Calculated properties

At the PET-OMAD-S (machine-learned potential) level, InAlPAs (space group P3m1) shows an atomic volume of 24.1 Å^3/atom.
When AgCrO2 (R-3m) is measured, the band gap is 1.68 eV. At the LDA+U level, AgCrO2 (space group C2/m) shows a calculated energy gap of 1.59 eV.